Computed values

In3GaTe2Se2 in P3m1 was studied in HSEsol (remark: doubtful: the step to a band edge, which was taken from another method's bands, may not hold here), where its calculated min. direct gap equals 0.250 eV.
Within HSE06@PBE, 2H-aluminum nitride is found to have a calculated min. direct gap of 5.619 eV. As measured, it has a band gap of 6.2 eV (2H, 300 K).
Within GLLB-SC, rock-salt cesium chloride in Fm-3m, no. 225 ((001)-plane biaxial strain: -2%) is found to have a calculated min. direct gap of 9.351 eV. When unstrained CsCl (CsCl type, Pm-3m) is measured, the band gap is 8.3 eV (mostly low-temperature values).
Within HSEsol, BaAgAs in P63/mmc (+3% biaxial strain in the (10-10) plane, other dimensions held) is found to have a calculated min. direct gap of 0.263 eV.